Computed values

According to PBEsol on r2SCAN geometries, Ag solute in RuSi (Pm3̄m, cubic) (chemical potentials bounded by the elemental phases or spontaneous vacancy formation, competing compounds not considered) (remark: not checked against measurements; this route is in doubt) has an activation energy for interstitial diffusion at equilibrium under Ru-rich conditions, referenced to the most stable site of 8.14 eV and an activation energy for interstitial diffusion at equilibrium under Si-rich conditions, referenced to the most stable site of 7.33 eV.
According to PBEsol on r2SCAN geometries, Al solute in ZrSi₂ (Cmcm, orthorhombic) (chemical potentials bounded by the elemental phases or spontaneous vacancy formation, competing compounds not considered) (remark: not checked against measurements) has an activation energy for interstitial diffusion at equilibrium under Zr-rich conditions, referenced to the most stable site of 5.08 eV and an activation energy for interstitial diffusion at equilibrium under Si-rich conditions, referenced to the most stable site of 3.95 eV.
At the PBEsol on r2SCAN geometries level, W solute in Mo₃Si (Pm3̄n, cubic) (chemical potentials bounded by the elemental phases or spontaneous vacancy formation, competing compounds not considered) (remark: not checked against measurements) shows an activation energy for interstitial diffusion at equilibrium under Mo-rich conditions, referenced to the most stable site of 8.89 eV and an activation energy for interstitial diffusion at equilibrium under Si-rich conditions, referenced to the most stable site of 9.39 eV.
According to optB86b-vdW on r2SCAN geometries, dissolved W in HfC (Fm-3m) (rich limits set by the pure elements or spontaneous vacancies, ignoring other compounds) (remark: not checked against measurements) has an activation energy for interstitial diffusion at equilibrium under Hf-rich conditions, referenced to the most stable site of 9.94 eV and an activation energy for interstitial diffusion at equilibrium under C-rich conditions, referenced to the most stable site of 11.36 eV.
According to optB86b-vdW on r2SCAN geometries, Cd solute in Ni₃Si (Pm3̄m, cubic) (chemical potentials bounded by the elemental phases or spontaneous vacancy formation, competing compounds not considered) (remark: not checked against measurements) has an activation energy for interstitial diffusion at equilibrium under Ni-rich conditions, referenced to the most stable site of 5.87 eV and an activation energy for interstitial diffusion at equilibrium under Si-rich conditions, referenced to the most stable site of 5.31 eV.
At the optB86b-vdW on r2SCAN geometries level, Ag solute in Mo₂C (Pbcn, orthorhombic) (chemical potentials bounded by the elemental phases or spontaneous vacancy formation, competing compounds not considered) (remark: not checked against measurements) shows an activation energy for interstitial diffusion at equilibrium under Mo-rich conditions, referenced to the most stable site of 4.59 eV and an activation energy for interstitial diffusion at equilibrium under C-rich conditions, referenced to the most stable site of 4.87 eV.
According to optB86b-vdW on r2SCAN geometries, Pd solute in NiSi₂ (Fm3̄m, cubic) (chemical potentials bounded by the elemental phases or spontaneous vacancy formation, competing compounds not considered) (remark: not checked against measurements) has an activation energy for interstitial diffusion at equilibrium under Ni-rich conditions, referenced to the most stable site of 4.25 eV and an activation energy for interstitial diffusion at equilibrium under Si-rich conditions, referenced to the most stable site of 3.76 eV.
According to optB86b-vdW on r2SCAN geometries, Zn solute in WC (P6̄m2, hexagonal) (chemical potentials bounded by the elemental phases or spontaneous vacancy formation, competing compounds not considered) (remark: not checked against measurements) has an activation energy for interstitial diffusion at equilibrium under W-rich conditions, referenced to the most stable site of 5.45 eV and an activation energy for interstitial diffusion at equilibrium under C-rich conditions, referenced to the most stable site of 5.94 eV.
At the RPBE on r2SCAN geometries level, dissolved Fe in Pd2Si (P-62m) (rich limits set by the pure elements or spontaneous vacancies, ignoring other compounds) (remark: not checked against measurements; this route is in doubt) shows an activation energy for interstitial diffusion at equilibrium under Pd-rich conditions, referenced to the most stable site of 2.68 eV and an activation energy for interstitial diffusion at equilibrium under Si-rich conditions, referenced to the most stable site of 2.41 eV.
According to RPBE on r2SCAN geometries, dissolved Li in Ni2Si (Pnma) (rich limits set by the pure elements or spontaneous vacancies, ignoring other compounds) (remark: not checked against measurements) has an activation energy for interstitial diffusion at equilibrium under Ni-rich conditions, referenced to the most stable site of 3.81 eV and an activation energy for interstitial diffusion at equilibrium under Si-rich conditions, referenced to the most stable site of 3.49 eV.
According to r2SCAN meta-GGA, V solute in Ta₂C (P3̄m1, trigonal) (chemical potentials bounded by the elemental phases or spontaneous vacancy formation, competing compounds not considered) (remark: not checked against measurements) has an activation energy for interstitial diffusion at equilibrium under Ta-rich conditions, referenced to the most stable site of 8.06 eV and an activation energy for interstitial diffusion at equilibrium under C-rich conditions, referenced to the most stable site of 9.15 eV.
According to RPBE on r2SCAN geometries, Rh solute in W (Pm3̄n, cubic) (remark: the same calculation in r2SCAN missed its lab check) has a Q_int (equilibrium, from the most stable site) of 6.84 eV.
According to RPBE on r2SCAN geometries, dissolved Mg in WN (Pm-3m) (rich limits set by the pure elements or spontaneous vacancies, ignoring other compounds) (remark: not checked against measurements; this route is in doubt) has an activation energy for interstitial diffusion at equilibrium under W-rich conditions, referenced to the most stable site of 7.20 eV and an activation energy for interstitial diffusion at equilibrium under N-rich conditions, referenced to the most stable site of 7.20 eV.